[DFT-HSE06] cubic In4PdNi3 [Im-3m, #229] (remark: doubtful: it includes the strain energy of another functional's geometry): energy of mixing from PdIn and NiIn in the Pm-3m structure = 24.03 meV/atom